DFT results

Calculations on Zr5TaZn4 in P4/mmm with r2SCAN meta-GGA (remark: metallic, and in good metals electrons carry most of the heat) yield a bulk over shear modulus of 3.56, a longitudinal sound speed of 4.49 km/s, a transverse sound speed of 2.03 km/s, a mean sound speed of 2.29 km/s, a Debye temperature of 256 K and a minimum lattice thermal conductivity of 0.67 W/(m K).
Calculations on KVSbI6 in P312 with r2SCAN+U+rVV10 shifted to the HSE06 gap yield a refractive index at long wavelengths of 2.28, an electronic permittivity of 5.18, a refractive index at 589 nm of 2.49, a birefringence at long wavelengths of 0.094, a birefringence at 589 nm of 0.140 and a Abbe number of 6.2.